Formula; System; Method; Remark; Ionization energy of occupied level 37, counted from the highest, degenerate levels grouped [eV]; Ionization energy of occupied level 38, counted from the highest, degenerate levels grouped [eV]; Ionization energy of occupied level 39, counted from the highest, degenerate levels grouped [eV]; Ionization energy of occupied level 40, counted from the highest, degenerate levels grouped [eV]; Ionization energy of occupied level 41, counted from the highest, degenerate levels grouped [eV]; Ionization energy of occupied level 42, counted from the highest, degenerate levels grouped [eV]
gaseous Fe(acac)3; name: tris(acetylacetonato)iron; G0W0@ωB97X-D3(BJ)//ωB97X-D3(BJ); not checked against measurements; 17.0; 17.4; 18.1; 19.0; 19.0; 22.4